HSE06 hybrid DFT predicts that Al-for-Ga substitution with extra H near the interface of a-SiO₂ capping a-InGaZnO₄ (model 2) (2.3 Å into the amorphous InGaZnO4 from interface 1) (remark: one site in one model; not checked against measurements) has a binding energy (positive if bound) relative to interstitial H 5.0 Å into the amorphous InGaZnO4 (Fermi level at the VBM of amorphous InGaZnO4) of 0.21 eV, a binding energy (positive if bound) relative to interstitial H 5.0 Å into the amorphous InGaZnO4 (Fermi level at mid-gap of amorphous InGaZnO4) of 0.21 eV and a binding energy (positive if bound) relative to interstitial H 5.0 Å into the amorphous InGaZnO4 (Fermi level at the CBM of amorphous InGaZnO4) of 0.21 eV.